When the (100) surface plane of strontium silver gallium sulfide (SrAg2GaS4) (I-42m, No. 121) (film thickness 16.8 Å) is calculated with HISS, the calculated band gap is 0.00 eV.